Simulation summary

Calculations on Pb on the Al site in Nb₂AlC MAX phase (1 in every 8 substituted) with DFT-LDA yield an electronic DOS in a window of about ±0.4 eV centered on the Fermi energy of 0.384 states/eV per atom.